Calculated properties

Task: estimate the DFT-r2SCAN result for rock-salt HfC (space group Fm-3m).
Answer: calculated density 12.66 g/cm³, cohesive energy (E_coh) 8.07 eV per atom and Fermi-level density of states 0.115 per eV per atom
Experiment gives HfC (Fm-3m) a density of 12.7 g/cm³ (cubic) and a cohesive energy of 8.225 eV per atom (NaCl type).